Calculated properties

MgWCo4Ga2 (P4/mmm) by DFT (r2SCAN) → volume 12.4 Å³/atom
SrLaF5 (C2/c, monoclinic) by hybrid DFT (HSE06) → formation energy -4.21 eV/atom
Ru4Co2PdNi (Amm2) by PET-OMat-S (machine-learned potential) → shear modulus (Hill average) 103.9 GPa, Young's modulus (Hill average) 270.7 GPa, Poisson's ratio (Hill average) 0.302, longitudinal speed of sound in a polycrystal 5.758 km/s, transverse speed of sound in a polycrystal 3.065 km/s, elastic Debye temperature 434.8 K
Zr2Ag (I4/mmm, tetragonal) by DFT (r2SCAN) → formation energy -0.11 eV/atom
TiCu2Al (P4/mmm) by HSE12 → net magnetic moment 0.26 μB/atom
SnZn4S3Se2 (Imm2) by hybrid DFT (HSE06) → calculated band gap 1.39 eV
PbHgSe2 (P4/mmm) by DFT (PBEsol) → density of states within about 0.2 eV of the Fermi level 0.300 states/eV per atom, mean Fermi velocity 6.186 10⁵ m/s
AgSbTe (Pnma, orthorhombic) by DFT (r2SCAN) → elastic Debye temperature 138.7 K
Li2AlGaSe2Te2 (P1) by hybrid DFT (HSE06) → calculated band gap 1.48 eV
CsRbNiC2 (P-6m2, hexagonal) by MS0 → mean electron effective mass 0.35 m_e
PbCd2SSe2 (Imm2, orthorhombic) by DFT (PBEsol) (remark: doubtful) → mean electronic relative permittivity 7.529, long-wavelength refractive index (mean over directions) 2.744
CoNi2Al (P4/mmm, tetragonal) by DFT (PBEsol) → volume 10.9 Å³/atom
C2I4O2Pt2 (C2/c), +0.8% biaxial strain in the (010) plane by r2SCAN+D3(BJ) → energy relative to the unstrained cell 0.141 meV/atom, mean in-plane stress, positive in tension 0.095 GPa
A15 Mo3Pt (Pm-3n, cubic), +2% biaxial strain in the (001) plane by DFT (PBEsol) → density of states within about 0.2 eV of the Fermi level 1.061 states/eV per atom, energy relative to the unstrained cell 20.12 meV/atom, mean in-plane stress, positive in tension 10.46 GPa
Ca2ScNbO6 (Fm-3m, cubic), on the lattice of Sr2ScNbO6 by DD-PBE0 → calculated band gap 4.54 eV
NiAgIr6 (P4/mmm, tetragonal) by r2SCAN-L → volume 14.5 Å³/atom